Crystal	Symmetry	Case	Method	Remark	ΔE_f [eV/atom]	expt.
Cu2HgSiTe2S2	Fmm2	-	PET-OMAD-S (machine-learned potential)	-	-0.21	-
SnAgAuInBi	P3m1	-	r2SCAN+D3(BJ)-ATM	-	0.11	-
CuAgIn4As2Te4	C222	-	PET-OMat-S+D3(BJ) (machine-learned potential)	-	-0.18	-
LaIrAl2	R3m	-	DFT-HSE06	doubtful: it includes the strain energy of another functional's geometry	-0.83	-
ZrCr6P4	P-6m2	-	DFT-PBEsol	-	-0.66	-
WMoSTe3	P21/m	sheet, 1 layer	r2SCAN+rVV10	-	-0.29	-
Hf2Cu2Ga	P4/mbm	-	DFT-PBEsol	-	-0.30	-
NiVO4	C2/m	-	r2SCAN+rVV10	doubtful: it includes the strain energy of another functional's geometry	-1.89	-
Co3RhTe4Br4	R3m	-	DFT-HSE06	doubtful: it includes the strain energy of another functional's geometry	-0.47	-
ordered AgAl0.25Ga0.75Se2	P1	-	PET-OMAD-S (machine-learned potential)	-	-0.45	-
eta-AuSn4	Ccce	-	DFT-r2SCAN	-	0.03	AuSn4 (η, PtSn4 type, Aea2): formation enthalpy -39.5 kJ/mol
ordered ZnS0.1Te0.9	Cm	-	DFT-PBEsol	-	-0.42	-